DFT results

Formula; Space group; System; Theory; Result
Co3MnSi6; #164; -; r²SCAN; average volume per atom 11.6 Å³ per atom
TiHfSe3S; #6; (001) surface; r²SCAN; surface energy σ 0.04 J/m²
Ni5GeSb; #63; (010) surface; RPBE; "DFT (RPBE) adsorption energy for O* 2.03 eV; RPBE Ead(OH) 1.14 eV; ΔE_O* − ΔE_OH* from RPBE 0.88 eV"
Zn7CdMg2Te2O16; #20; -; HSE; computed electronic band gap 2.92 eV